Simulation summary

According to DFT-HSE06, the Mg_Si defect in 4H-silicon carbide (4H polytype, charge +1, spin 3/2, on the quasi-cubic site of Si, about C3v symmetry, nucleus: C with 4 Si at 1.90 to 1.92 Å, 3.15 Å from the atom with the most spin) has a smallest-magnitude principal component of the carbon-13 HFC tensor of 0.28 MHz, an A(¹³C) principal value (second largest in magnitude) of 2.98 MHz, a principal ¹³C hyperfine coupling constant of largest magnitude of 2.98 MHz and a core contribution to A_iso(¹³C) of -2.60 MHz. According to DFT-HSE06, the Cᵢ–Hᵢ complex in cubic diamond (carbon) (charge 0, spin 1/2, about Cs symmetry, nucleus: C with 4 C at 1.50 to 1.56 Å, 2.21 Å from the atom with the most spin, mean of 2 alike) has a smallest-magnitude principal component of the carbon-13 HFC tensor of 36.1 MHz, an A(¹³C) principal value (second largest in magnitude) of 36.9 MHz, a principal ¹³C hyperfine coupling constant of largest magnitude of 47.4 MHz and a core contribution to A_iso(¹³C) of -2.47 MHz.